compound & symmetry & theory & result \\
\hline
Cu3MgSb4Sr2 & #115 & r²SCAN & Cu 3d orbital occupancy per atom 9.8; occupied Cu 3d band centre relative to E_F -3.27 eV; Sb 5s orbital occupancy per atom 1.8; occupied Sb 5s band centre relative to E_F -9.82 eV; Sb 5p orbital occupancy per atom 4.3; occupied Sb 5p band centre relative to E_F -3.29 eV \\
AsCa2Ga3Pt4 & #115 & r²SCAN & Pt 5d orbital occupancy per atom 9.0; occupied Pt 5d band centre relative to E_F -3.78 eV; Ga 4s orbital occupancy per atom 1.3; occupied Ga 4s band centre relative to E_F -6.95 eV; Ga 4p orbital occupancy per atom 2.3; occupied Ga 4p band centre relative to E_F -3.63 eV \\
HfLaO11Ta3 & #5 & r²SCAN & Ta 5d orbital occupancy per atom 2.3; centroid of the occupied Ta 5d PDOS (E_VBM = 0) -3.80 eV; O 2p orbital occupancy per atom 4.9; centroid of the occupied O 2p PDOS (E_VBM = 0) -2.38 eV \\
BeMnS3Tl & #63 & r²SCAN & Tl 6s orbital occupancy per atom 1.8; centroid of the occupied Tl 6s PDOS (E_VBM = 0) -4.65 eV; Tl 6p orbital occupancy per atom 0.8; Mn 3d orbital occupancy per atom 5.2; centroid of the occupied Mn 3d PDOS (E_VBM = 0) -3.09 eV; S 3p orbital occupancy per atom 4.7 \\
Ga4Pt2Sr3 & #12 & r²SCAN & Pt 5d orbital occupancy per atom 9.2; occupied Pt 5d band centre relative to E_F -3.11 eV; Ga 4s orbital occupancy per atom 1.3; occupied Ga 4s band centre relative to E_F -6.34 eV; Ga 4p orbital occupancy per atom 2.5; occupied Ga 4p band centre relative to E_F -2.28 eV \\
GaIr3Sc4 & #123 & r²SCAN & Sc 3d orbital occupancy per atom 1.9; occupied Sc 3d band centre relative to E_F -2.81 eV; Ir 5d orbital occupancy per atom 8.0; occupied Ir 5d band centre relative to E_F -3.13 eV; Ga 4s orbital occupancy per atom 1.3; occupied Ga 4s band centre relative to E_F -6.97 eV \\
CuLi5S3 & #15 & r²SCAN & Cu 3d orbital occupancy per atom 9.8; centroid of the occupied Cu 3d PDOS (E_VBM = 0) -1.26 eV; S 3p orbital occupancy per atom 5.4; centroid of the occupied S 3p PDOS (E_VBM = 0) -3.01 eV \\
Ba2Bi3Ca4F2 & #139 & r²SCAN+rVV10 & Ba 5p orbital occupancy per atom 6.0; occupied Ba 5p band centre relative to E_F -14.59 eV; Bi 6s orbital occupancy per atom 1.8; occupied Bi 6s band centre relative to E_F -11.25 eV; Bi 6p orbital occupancy per atom 4.9; occupied Bi 6p band centre relative to E_F -2.72 eV \\
AgCsLa2Se4 & #63 & r²SCAN+rVV10 & Cs 5p orbital occupancy per atom 6.0; centroid of the occupied Cs 5p PDOS (E_VBM = 0) -7.73 eV; Ag 4d orbital occupancy per atom 9.8; centroid of the occupied Ag 4d PDOS (E_VBM = 0) -3.49 eV; La 5d orbital occupancy per atom 1.8; La 4f orbital occupancy per atom 0.2 \\
Cl6Cs4Sn & #167 & r²SCAN+rVV10 & Cs 5p orbital occupancy per atom 6.0; centroid of the occupied Cs 5p PDOS (E_VBM = 0) -7.37 eV; Sn 5s orbital occupancy per atom 1.9; centroid of the occupied Sn 5s PDOS (E_VBM = 0) -4.44 eV; Sn 5p orbital occupancy per atom 1.4; Cl 3p orbital occupancy per atom 5.7 \\
BaCaH2O8P2 & #14 & r²SCAN & O 2p orbital occupancy per atom 5.1; centroid of the occupied O 2p PDOS (E_VBM = 0) -2.60 eV \\
Pd2Te2Y5 & #64 & r²SCAN+rVV10 & Y 4d orbital occupancy per atom 2.0; occupied Y 4d band centre relative to E_F -2.24 eV; Pd 4d orbital occupancy per atom 9.2; occupied Pd 4d band centre relative to E_F -3.54 eV; Te 5s orbital occupancy per atom 1.7; occupied Te 5s band centre relative to E_F -12.44 eV \\
Fe2I8Tc & #12 & r²SCAN+U+rVV10 & Fe 3d orbital occupancy per atom 6.3; centroid of the occupied Fe 3d PDOS (E_VBM = 0) -4.07 eV; Tc 4d orbital occupancy per atom 5.5; centroid of the occupied Tc 4d PDOS (E_VBM = 0) -2.98 eV; I 5p orbital occupancy per atom 5.3; centroid of the occupied I 5p PDOS (E_VBM = 0) -1.95 eV \\
As2NRh2Sr2 & #12 & r²SCAN & N 2p orbital occupancy per atom 4.3; occupied N 2p band centre relative to E_F -4.16 eV \\
Br2Cs2MnO6V2 & #35 & r²SCAN+U & Cs 5p orbital occupancy per atom 6.0; centroid of the occupied Cs 5p PDOS (E_VBM = 0) -6.83 eV; Mn 3d orbital occupancy per atom 5.1; centroid of the occupied Mn 3d PDOS (E_VBM = 0) -2.56 eV; V 3d orbital occupancy per atom 2.9; centroid of the occupied V 3d PDOS (E_VBM = 0) -4.17 eV \\
Y3Si3O10F & P21/c & r²SCAN & F 2p orbital occupancy per atom 5.6; centroid of the occupied F 2p PDOS (E_VBM = 0) -3.73 eV \\